{"compound": "Au5Zn7", "space_group": "C2/m", "method": "r²SCAN", "Fermi-level DOS projected onto Au 5d orbitals (per eV per Au atom)": 0.056, "Fermi-level DOS projected onto Zn 3d orbitals (per eV per Zn atom)": 0.005}
{"compound": "Ca-Mg-Zn-Ga compound Ca5Mg2Zn2Ga", "space_group": "P4/mbm", "method": "r²SCAN", "CIE L*": 82, "a* value": 2, "color parameter b*": 1, "chroma C*": 2}